* clean Al(111), ordered monolayer of the amine C4H11N (R-NH2 → RNH2*, R = butyl), 3.63 molecules/nm², 1 per cell: rev-vdW-DF2 (remark: this kind of calculation missed its lab check; such tilts were far too large) chain tilt θt away from the perpendicular to the surface 56 °